Computed values

compound, space group, theory, result
GdLi, Pm-3m, r²SCAN+D4, mean atomic volume 26.4 Å³/atom
HfZrMo₄, F4̄3m, WC, N(E) within ~0.4 eV of E_F 0.593 states/eV per atom